* strontium stannate (SrSnO$_{3}$) (Imma): DFT (PBE) calculated band gap 1.6 eV; vs expt.: SrSnO3 (perovskite, Pnma): optical gap = 4.06 eV
* AlIn$_{2}$P$_{2}$As (P3m1), at 6 GPa: GW (G0W0@LDA) calculated band gap 1.1 eV
* CsSi (I41/acd): HSE06@PBE calculated band gap 1.6 eV
* SnZrSr$_{2}$O$_{6}$ (Fm$\bar{3}$m): PBE0@PBE calculated band gap 6.6 eV